aqueous conversion of [Sn(C2H6O7P2)(H2O)2] (seesaw, singlet, ligand bound by 2 phosphoryl O, protonated at alcohol O and phosphoryl O ×2) to [Sn(C2H6O7P2)(H2O)] (trigonal pyramidal, singlet, ligand bound by 2 phosphoryl O, protonated at alcohol O and phosphoryl O ×2), balanced by liquid water; ligand, in any protonation state: 1-hydroxyethane-1,1-diphosphonate / ωB97M-V/SMD//B3LYP-D4 with 12 explicit outer waters and a learned potential's vibrations (remark: not checked against measurements; unsure by about 10 kJ/mol) / change in standard Gibbs free energy at 25 °C: 10.0 kJ/mol
TiN (titanium(III) nitride) in Fm-3m, no. 225, unsupported Ø 1.21 nm nanowire with [110] axial orientation, made, 36 atoms per repeat, as Ti18N18, 300 K, current along the wire / RPBE on rescaled r2SCAN geometries (remark: not checked against measurements; very sensitive to the Fermi level) / ballistic conductance: 3.37 G₀ / conductance per unit cross-section in the ballistic limit: 0.224 ×10¹⁵ S/m² / ratio of ballistic conductance per cross-sectional area to that of the bulk: 0.183 / conductivity normalised by its bulk value at the same constant τ: 0.0752 / fraction of the ballistic conductance carried by the more conductive spin channel: 50 %